DFT results

NbZr4Ge3 in I4/mcm; r2SCAN; average formation energy E_f for a vacancy set 2.19 eV
PdPbO2 in Imma, (011) surface plane; r2SCAN (remark: on the PdO side of (011), next to O and Pd); r2SCAN E_act for H2_ads dissociation 0.38 eV; final-state energy for H2 dissociation onto adjacent sites (r2SCAN) -1.54 eV
W6PoSe5S6 in C2/m; HSE06; calculated band gap Eg 0.79 eV
MoV4Ni2O15 in C2/m, (001) surface plane; r2SCAN+rVV10; semilocal ionisation potential IP = E_vac − EV 8.80 eV; χ (semilocal DFT) 6.97 eV